Computed values

We ran r²SCAN on Cd<sub>Sn</sub> in Cu<sub>10</sub>Sn<sub>3</sub> (P6<sub>3</sub>/m) (1/6 substitution) (remark: doubtful) and found that its electronic density of states near the Fermi level (within about 0.4 eV) is 0.214 states/eV per atom.

When neutral Va<sub>Te</sub> in a sheet of TeAsCl (36 atoms/cell) is calculated with SCAN+rVV10 (remark: doubtful), the ionization energy is 6.3 eV.

We ran HSE on the (100) facet of PbB<sub>2</sub>Se<sub>4</sub> (I422) (3.7 Å thin film) and found that its average nearest-neighbour interatomic distance is 2.221 Å, its distance between the top and bottom atomic planes of the slab is 2.151 Å and its minimum interatomic distance is 2.059 Å.

We ran r²SCAN+D3(BJ) on the (010) surface of RbKSe5 (Cm) (21.0 Å film) and found that its ionization energy is 4.5 eV.

When the (11-20) facet of Ge<sub>3</sub>SeTe<sub>2</sub> (P3m1) (8.2 Å thin film) is calculated with BEEF-vdW, the electron affinity (EA) is 4.3 eV.

We ran MACE-MPA-0 (machine-learned potential) on the (11-20) facet of LaZrSbO<sub>6</sub> (P312) (10.8 Å thin film) and found that its γ<sub>surf</sub> is 1.0 J/m^2.

We ran GGA-PBEsol on the (110) facet of TiAu<sub>3</sub>Zn<sub>2</sub> (P4/mmm) (10.8 Å thin film) and found that its electronic density of states near the Fermi level (within about 0.2 eV) is 0.589 states/eV per atom and its largest single-site spin moment (m<sub>max</sub>) is 0.878 μB.

When a thin film exposing the (100) face of BaAu<sub>2</sub>InSn (approximately 9 Å thick, with Ag on the outermost Au sites) is calculated with LDA (remark: doubtful), the electronic density of states near the Fermi level (within about 0.2 eV) is 0.456 states/eV per atom.

We ran r²SCAN on Ge<sub>4</sub>Se<sub>3</sub>Te (P2<sub>1</sub>/m) and found that its calculated energy gap is 0.9 eV.

We ran HSE on Ca2BiF (P4/nmm) and found that its cell parameter a is 4.698 Å, its cell length c is 8.861 Å, its theoretical density is 5.233 g/cm3, its average nearest-neighbour interatomic distance is 2.611 Å and its minimum interatomic distance is 2.370 Å.

When Be<sub>2</sub>Ge<sub>2</sub>P<sub>3</sub>Sb (C2) is calculated with revPBE0, the calculated energy gap is 1.7 eV.

When a neutral Cu interstitial in LaZnF5 (C2/c) (28-atom cell) is calculated with r²SCAN, the total magnetization of the cell is 1 μB and the largest single-site spin moment (m<sub>max</sub>) is 0.272 μB.

When Mn<sub>2</sub>TiS<sub>4</sub> (Cm) is calculated with PET-OMat-S (machine-learned potential) (remark: without LO-TO splitting), the highest phonon wavenumber at q = 0 (without LO–TO splitting) is 392 cm^-1.

When the (11-20) surface of Ru6Pt (R-3m) (5.4 Å film) is calculated with PET-OMAD-S (machine-learned potential), the γ<sub>surf</sub> is 3.0 J/m^2.

We ran WC on the (11-20) facet of ScZrN<sub>2</sub> (R-3m) (4.8 Å thin film) (remark: doubtful: it includes the strain energy of another functional's geometry) and found that its γ<sub>surf</sub> is 3.2 J/m^2.

When the (100) surface of NiAuSn2 (Pmmn) (7.7 Å film) is calculated with HSE03, the calculated energy gap is 0.0 eV.